β-Mg3As2 (P-3m1) by DFT (PBEsol) -> density 3.520 g/cm³, mean distance to the nearest neighbour 2.665 Å, lattice constant a 4.261 Å, lattice constant c 6.683 Å, mean distance from As to its 7 nearest neighbours 2.753 Å; vs lab value: a = 4.264, c = 6.738 Å (La2O3 type); Mg3As2 (phase not stated): density = 3.148 g/cm³ (298 K, cubic)
rhombohedral Al2LaYO6 (aluminum lanthanum yttrium oxide) (R-3), 2 + 2 superlattice by DFT (PBEsol) -> density 5.995 g/cm³, mean distance to the nearest neighbour 1.986 Å, lattice constant a 5.314 Å, lattice constant c 25.68 Å, mean distance from La to its 12 nearest neighbours 2.673 Å, mean distance from Y to its 12 nearest neighbours 2.637 Å
orthorhombic CdHgZn2Se2Te2 (Pmm2), 2 + 2 superlattice by DFT (PBEsol) -> density 6.353 g/cm³, mean distance to the nearest neighbour 2.563 Å, lattice constant a 4.265 Å, lattice constant b 17.23 Å, lattice constant c 6.097 Å, mean distance from Cd to its 4 nearest neighbours 2.704 Å
Fe2Sb2PS (Pm) by DFT (PBEsol) -> density 7.220 g/cm³, mean distance to the nearest neighbour 2.318 Å, lattice constant a 5.189 Å, lattice constant b 3.111 Å, lattice constant c 5.959 Å, β of the conventional cell 90.58 °